First-principles data

- ZrSn3O8 (Pmn21): r2SCAN bulk modulus 208 GPa
- Mg3Al2N4 (P-3m1): HSE06 net moment 0.00 μB/atom